DFT results

Compound & Symmetry & Theory & Remark & Alloy formation enthalpy from the I41/amd parent compounds NaBiS$_{2}$ and NaBiO$_{2}$ [meV per atom] \\
\hline
Na$_{2}$Bi$_{2}$S$_{3}$O & Imm2, #44 & r²SCAN & doubtful: the cell and its end members may not have kept one structure & 97.95 \\